## rhombohedral HgZr<sub>4</sub>N<sub>3</sub> [R3m], (01-18) face
r2SCAN meta-GGA results
surface energy: 1.6 J/m2

## tetragonal Fe<sub>5</sub>Ni<sub>3</sub> [P4/mmm], (111) face
r2SCAN meta-GGA results
surface energy: 2.5 J/m2